{"compound": "AlN", "system": "Hg_Al center, charge +1, spin 1, about Cs symmetry, nucleus: N with 3 Al at 1.89 to 1.92 Å and 1 Hg at 2.26 Å, with the most spin, mean of 2 alike", "method": "HSE06", "¹⁴N A-tensor eigenvalue of smallest magnitude [MHz]": -5.61, "nitrogen-14 hyperfine interaction tensor eigenvalue with the middle absolute value [MHz]": -6.42, "largest-magnitude principal value of the ¹⁴N hyperfine tensor [MHz]": 33.4, "part of the ¹⁴N hyperfine constant a_iso due to core-electron spin polarization [MHz]": -13.5}
{"compound": "GaN", "system": "As_N-P_N, charge +1, spin 1/2, about C1 symmetry, nucleus: N with 4 Ga at 1.92 to 1.97 Å, 3.32 Å from the atom with the most spin", "method": "HSE06", "¹⁴N A-tensor eigenvalue of smallest magnitude [MHz]": 7.33, "nitrogen-14 hyperfine interaction tensor eigenvalue with the middle absolute value [MHz]": 7.36, "largest-magnitude principal value of the ¹⁴N hyperfine tensor [MHz]": 17.2, "part of the ¹⁴N hyperfine constant a_iso due to core-electron spin polarization [MHz]": -3.24}